Computed values

With HSE06, we obtain for a Si dangling bond (backed by two Si and one Ge, a centre of the Pb family) near the interface of SiO2/Si0.75Ge0.25(001) strained to Si (0.9 Å into the Si0.75Ge0.25 from interface 1, total charge 0, reaction: Si• + H2O → Si-OH + H) (remark: one path at one site in one model; the released atom ends up bonded, not free; not checked against measurements) an initial-state energy relative to the isolated neutral dangling bond and gas-phase H2O of -0.10 eV and a relative energy of the transition state (zero: separated neutral dangling bond and H2O gas molecule) of 0.89 eV.